crystal  space group  system  method  result
monoclinic Bi1 S4 V1  P2/m  -  DFT (LDA)  maximum spin magnetic moment on a single atom 0.003 Bohr magnetons
orthorhombic As2 Cr1 P4 V7  Cmcm  -  DFT-PBE  maximum spin magnetic moment on a single atom 0.000 Bohr magnetons
InMnF4  P-43m  -  PBE+U  maximum spin magnetic moment on a single atom 4.556 Bohr magnetons
NiO8Cl2  -  sheet, +0.5% biaxial strain in its plane  PBEsol+U  maximum spin magnetic moment on a single atom 1.724 Bohr magnetons; total energy per atom referenced to zero strain 0.159 meV/atom; average in-plane stress (tensile positive) 0.282 N/m